| compound | symmetry | system | method | result |
|---|---|---|---|---|
| monoclinic Pt3Si | - | aluminum atom occupying a silicon lattice site (Al_Si), 1 of 8 replaced | HSE06 | DOS within ~0.4 eV of E_F 0.253 states/eV per atom |
| Ni3GeTe2 | P63/mmc, hexagonal | - | r2SCAN+D3(BJ) | DOS within ~0.4 eV of E_F 0.539 states/eV per atom |
| Zr3CoSi3 | C2/m | Hf substituting for Zr (7-fold site), 1 in 18 | BLYP | DOS within ~0.4 eV of E_F 0.562 states/eV per atom |
| PtRh2S4 | I41/amd, tetragonal | antimony atom occupying a sulfur lattice site (Sb_S), 1 of 16 replaced | HSE06 | DOS within ~0.4 eV of E_F 0.374 states/eV per atom |
| Au3SnSb2 | I4/mmm | - | GGA-PBEsol | DOS within ~0.4 eV of E_F 0.433 states/eV per atom |
| YCoGe | P4/nmm | neutral Ge vacancy, 24-atom cell | HISS | DOS within ~0.4 eV of E_F 0.367 states/eV per atom |
| Fe4MnSi7 | C2/m, monoclinic | long dopant–dopant distance | GGA-PBEsol | DOS within ~0.4 eV of E_F 0.470 states/eV per atom; DOS spin polarization near E_F 1.76 %; net spin magnetisation per cell 6.722 μB; maximum site-projected spin moment 2.756 μB; defect pairing energy (negative when pairing is favourable) -0.275 eV |
| Ba2LaAu | P4mm, tetragonal | - | vdW-DF3-opt1 | DOS within ~0.4 eV of E_F 1.309 states/eV per atom |